Simulation summary

HSE06 hybrid DFT predicts that K1 Pu1 Te4 (P4/nbm) has a computed minimum direct band gap of 1.16 eV.

HSE06 hybrid DFT gives F5 Hf1 In1 (Immm) a computed minimum direct band gap of 5.41 eV, a computed band gap including spin-orbit coupling of 5.11 eV and a computed minimum vertical band gap in the presence of SOC of 5.38 eV.

HSE06 hybrid DFT predicts that Cd1 Cs1 F7 Hf1 (Cmcm) has a computed minimum direct band gap of 7.44 eV, a computed band gap including spin-orbit coupling of 7.38 eV and a computed minimum vertical band gap in the presence of SOC of 7.44 eV.

HSE06 hybrid DFT predicts that C9H17B10NO (P-1) has a computed minimum direct band gap of 4.62 eV and a computed band gap including spin-orbit coupling of 4.62 eV.

HSE06 hybrid DFT predicts that CaCu(AsO₄)(OH) (calcium copper arsenate hydroxide) (P2₁2₁2₁) has a computed minimum direct band gap of 4.00 eV.

HSE06 hybrid DFT gives C10H10N4O4S2 (P21/c) a computed minimum direct band gap of 3.48 eV and a computed band gap including spin-orbit coupling of 3.35 eV.

HSE06 hybrid DFT predicts that Li3 Pm2 Pr1 Te6 (C2/m) (remark: 4f levels left out) has a computed minimum direct band gap of 2.02 eV, a computed band gap including spin-orbit coupling of 1.08 eV and a computed minimum vertical band gap in the presence of SOC of 1.96 eV.

HSE06 hybrid DFT predicts that Gd1 La1 S3 (Pnma) has a computed minimum direct band gap of 1.64 eV.

HSE06 hybrid DFT predicts that orthorhombic lanthanum dititanate (Cmc2₁) has a computed minimum direct band gap of 4.62 eV and a computed band gap including spin-orbit coupling of 4.45 eV. In experiments on La2Ti2O7 (monoclinic perovskite, P21), the band gap is 3.8 eV.

HSE06 hybrid DFT gives La2 O6 Rh1 Zn1 (R-3) a computed minimum direct band gap of 1.40 eV.

HSE06 hybrid DFT gives Co2 F9 Li1 Rb3 (P-1) a computed minimum direct band gap of 0.32 eV.

HSE06 hybrid DFT gives O6 Pt1 Sr1 U1 (P-31c) a computed minimum direct band gap of 3.09 eV, a computed band gap including spin-orbit coupling of 2.87 eV and a computed minimum vertical band gap in the presence of SOC of 2.87 eV.